First-principles data

Compound; Symmetry; Case; Functional; Remark; Result
tetragonal Ti₃O₄; I4/mmm; -; N12; -; average volume per atom 9.7 Å3/atom
BaAl2C2; P-3m1; -; PET-OMAD-S (machine-learned potential); -; "isotropic shear modulus μ (Hill approximation) 76.47 GPa; modulus of elasticity (Hill average) 184.2 GPa; second-order elastic constant C11 200.7 GPa; second-order elastic constant C12 46.79 GPa; second-order elastic constant C13 51.69 GPa; second-order elastic constant C33 235.3 GPa"
trigonal CsTl₂I₃; P3̄m1; -; PET-OMAD-S (machine-learned potential); -; "isotropic shear modulus μ (Hill approximation) 5.38 GPa; modulus of elasticity (Hill average) 14.36 GPa; second-order elastic constant C11 22.18 GPa; second-order elastic constant C12 8.26 GPa; second-order elastic constant C13 13.19 GPa; second-order elastic constant C33 16.23 GPa"
Ga2PAs; P3m1; -; optB86b-vdW; -; average volume per atom 21.8 Å3/atom
NaAgSe; P63/mmc; -; DFT (PBEsol); -; "isotropic shear modulus μ (Hill approximation) 13.80 GPa; modulus of elasticity (Hill average) 36.74 GPa; second-order elastic constant C11 97.75 GPa; second-order elastic constant C12 68.03 GPa; second-order elastic constant C13 19.81 GPa; second-order elastic constant C33 24.46 GPa"
tetragonal FrGaO₂; I4̄2d; -; DFT (r2SCAN); -; average volume per atom 18.5 Å3/atom
Ca4La3YZn4; Cm; -; optB88-vdW; -; density of states within about 0.4 eV of the Fermi energy 0.969 states/eV per atom
cubic YZrPtPd; F4̄3m; -; MACE-MPA-0 (machine-learned potential); without LO-TO splitting; highest Γ-point phonon frequency 156 cm^-1
cubic Ga₄Sb₃P; P4̄3m; -4.5% axial strain in the [111] direction; DFT (PBEsol); -; average volume per atom 25.6 Å3/atom
tetragonal Zr₂InMg; P4/mmm; -; SG4; -; "density of states within about 0.2 eV of the Fermi energy 0.892 states/eV per atom; average vF 3.209 10⁵ m/s"
orthorhombic FeRu₃Ga₁₂; Amm2; under biaxial strain of +3.6% in the (001) plane; hybrid DFT (HSE06); -; calculated electronic band gap 0.70 eV
tetragonal CaMg₂Ag₂; I4/mmm; under biaxial strain of +1% in the (100) plane; SCAN; -; density of states within about 0.2 eV of the Fermi energy 0.460 states/eV per atom